Calculated properties

Within optB88-vdW, a neutral missing zirconium atom (next to 2 Ge and 2 P) in monoclinic Zr<sub>4</sub>GeP<sub>2</sub> (space group No. 11) (28-atom supercell, elemental reference states) (remark: doubtful: it includes the strain energy of another functional's geometry) is found to have a defect formation energy of 2.81 eV.
Within PET-MAD-S 1.6 (machine-learned potential), monoclinic RbTlIn<sub>2</sub>I<sub>3</sub>Cl (space group No. 6) is found to have an elastic Debye temperature of 88.34 K.